SevenNet-l3i5 (machine-learned potential) run on Mn2PdFe9 in P4/mmm finished: atomic volume = 11.9 Å³/atom